DFT results

HCl* decomposition into Cl* and H* on the Si-terminated (110) surface of Mo3Si precovered with 11.8 O atoms per nm², slab area 1.35 × 10⁻¹⁴ cm² per cell
functional: optB88-vdW//rev-vdW-DF2
remark: the same calculation in rev-vdW-DF2 missed its lab check on clean surfaces' barriers; the layer has a lower arrangement that the search missed; the surface itself rearranges
transition-state energy relative to the gas-phase reactant: 0.37 eV

α-cristobalite SiO2(101) with 4.9 single silanols per nm², Ga atom (bonded to 3 C, and to O of the surface) of intact adsorbed Ga(iPr)3, coverage 0.61 per nm²
functional: PBEsol ΔSCF on r2SCAN+rVV10 geometries
remark: its lab check passed, but had no case like this; its calibration, in a metal, may not carry over
binding energy Eb of the gallium 2p3/2 level with respect to the vacuum level of the surface without adsorbates (calibrated to one measured line): 1121.26 eV